{"compound": "orthorhombic TaWC2", "space_group": "No. 25", "system": "+2% isotropic strain within the (001) plane", "method": "PBE", "density of states within about 0.2 eV of the Fermi level [states/eV per atom]": 0.642, "mean Fermi velocity [10⁵ m/s]": 3.612, "energy relative to the unstrained cell [meV/atom]": 18.88, "mean in-plane stress, positive in tension [GPa]": 13.40}
{"compound": "monoclinic Se", "space_group": "No. 12", "system": "under an applied pressure of 4.5 GPa", "method": "r2SCAN", "remark": "doubtful", "density of states within about 0.2 eV of the Fermi level [states/eV per atom]": 0.114}
{"compound": "rhombohedral TaZrCN", "space_group": "No. 160", "method": "rSCAN", "density of states within about 0.2 eV of the Fermi level [states/eV per atom]": 0.285, "mean Fermi velocity [10⁵ m/s]": 7.836}
{"compound": "Co3Ag3Sn2", "space_group": "R3m", "system": "spins ferromagnetic", "method": "LDA", "density of states within about 0.2 eV of the Fermi level [states/eV per atom]": 0.947, "spin polarisation near the Fermi level [%]": -51.69, "largest spin moment on one atom [μB]": 1.638}